Simulation summary

| compound | symmetry | case | functional | result |
|---|---|---|---|---|
| W3Mo5N8 | P3m1, no. 156 | +1.6% uniaxial strain parallel to [0001] | PET-OMat-S (machine-learned potential) | V/N 10 Å^3/atom |
| Mg2CdPI2Cl | P4/mmm, no. 123 | - | PET-OMAD-S (machine-learned potential) | elastic constant C44 26.83 GPa |